Computed values

KC3ON4H (C2/c) (element: N) was studied in DFT-r2SCAN, where its average screening contribution to the N 1s shift equals 2.08 eV.

Within DFT-r2SCAN, N9Nb2Ti7 (Fm-3m) (element: N) is found to have an average screening contribution to the N 1s shift of -0.04 eV.

CsN4O2Pa3 (P21/m) (element: N) was studied in DFT-r2SCAN, where its average screening contribution to the N 1s shift equals 0.34 eV.